DFT results

CoNiAl2 [Pmm2]
functional: GGA-PBE
electronic density of states near the Fermi level (within about 0.2 eV): 0.620 states/eV per atom
mean Fermi velocity ⟨vF⟩: 3.127 10⁵ m/s

Pd2GeSi [Pmc21]
functional: GGA-PBE
electronic density of states near the Fermi level (within about 0.2 eV): 0.276 states/eV per atom

PdPtTe2 [P-3m1]
functional: WC
electronic density of states near the Fermi level (within about 0.2 eV): 0.515 states/eV per atom
mean Fermi velocity ⟨vF⟩: 5.802 10⁵ m/s

LuNbSe4, isolated sheet, +1.5% uniaxial strain in its plane, at right angles to a shortest lattice vector
functional: GGA-PBE
electronic density of states near the Fermi level (within about 0.2 eV): 0.153 states/eV per atom
strain energy Es: 1.456 meV per atom
2D uniaxial stress σ (positive in tension): 0.782 N/m